formula  space group  functional  result
SrPtAl  Pnma  r2SCAN  CIELAB lightness L* 77; redness (a*) 1; CIELAB b* -3; C* 3
C10H15N3O2  P2/c  r²SCAN+rVV10  K0 13 GPa
VCu2Zn3  P4/mmm  r2SCAN  V 3d electron count per atom (filled states) 4.2; band center ε_3d − EF of occupied V states -1.55 eV; Cu 3d electron count per atom (filled states) 9.8; band center ε_3d − EF of occupied Cu states -3.38 eV; Zn 3d electron count per atom (filled states) 10; band center ε_3d − EF of occupied Zn states -7.66 eV
Rh3PdZn4  I4/mmm  r2SCAN  K0 187 GPa